Computed values

With PET-OMAD-S (machine-learned potential), we obtain for Sn2GeSi7 in Imm2 an E_f of 0.09 eV atom⁻¹.
With MACE-MPA-0 (machine-learned potential), we obtain for TaMo4N5 in Amm2 an E_f of -0.50 eV atom⁻¹.